Sc2NiGa (P4/mmm, No. 123) was studied in MACE-MPA-0 (machine-learned potential), where its stiffness matrix element C44 equals 50.52 GPa, its polycrystalline Poisson's ratio ν (Hill average) equals 0.286, its polycrystalline P-wave velocity equals 5.186 km s⁻¹, its isotropic aggregate VS equals 2.838 km s⁻¹ and its elastic Debye temperature θD equals 363.6 K.
W2FePt9 (P4/mmm, No. 123) was studied in PET-OMat-S (machine-learned potential), where its stiffness matrix element C44 equals 112.1 GPa, its polycrystalline Poisson's ratio ν (Hill average) equals 0.337, its polycrystalline P-wave velocity equals 4.259 km s⁻¹, its isotropic aggregate VS equals 2.114 km s⁻¹ and its elastic Debye temperature θD equals 283.9 K.